Simulation summary

wurtzite AlN, (Hf_Al + Hf_Al) complex, charge 0, spin 1, about Cs symmetry, nucleus: Al with 4 N at 1.80 to 1.90 Å, 3.28 Å from the atom with the most spin by PBEsol on HSE06 geometries (remark: the ground state is unsure) => ²⁷Al C_Q 3.37 MHz, site spin magnetisation (Voronoi-cell integration) 0.021 electrons